Ga4Te2SeS, sheet, +1.2% biaxial strain in its plane
functional: LDA
remark: doubtful
IP: 5.69 eV

Bi2Sb4Se6Te3, 2D slab
functional: r2SCAN
IP: 5.72 eV

HfS2 (hafnium disulfide), 2D slab
functional: PBEsol
IP: 6.31 eV

AuCl (gold(I) chloride), 2D slab, in-plane εxx = εyy = -0.5%
functional: PBE+D3
IP: 5.68 eV

PtSe2 (platinum diselenide), 2D slab, uniaxially strained in-plane by -2.4%, normal to a shortest lattice vector
functional: PBE
IP: 5.54 eV

PbI2 (lead(II) iodide), 2D slab
functional: PBE+D3(BJ)
IP: 6.39 eV

Sc2Se2Te, 2D slab
functional: r2SCAN
IP: 5.75 eV

SnSSe, 2D slab
functional: PBEsol
remark: doubtful
IP: 5.89 eV

GeS (germanium monosulfide), 2D slab, in-plane εxx = εyy = +1.5%
functional: r2SCAN
IP: 5.42 eV

Pb2SSe, 2D slab, uniaxially strained in-plane by -1%, normal to a shortest lattice vector
functional: LDA
remark: doubtful
IP: 4.66 eV

ZrPtS2Se2, 2D slab, uniaxial ε = +1.5% along the shortest lattice translation
functional: r2SCAN
remark: doubtful
IP: 6.15 eV

GaTe (gallium telluride), 2D slab
functional: HSE06@PBE
IP: 5.65 eV